C<sub>9</sub>H<sub>13</sub>NO<sub>5</sub> (space group No. 2)
functional: r2SCAN with spin–orbit coupling
r2SCAN gap with the coupling: 3.53 eV

TiAuSn (space group No. 186)
functional: r²SCAN
volume: 20 Å³/atom